DFT (r2SCAN) gives a neutral Hf-site vacancy (site 2 of 2) in Hf3TiC4 (Pmmm) (pure-element reservoirs, 32-atom supercell) a formation energy of 9.6 eV.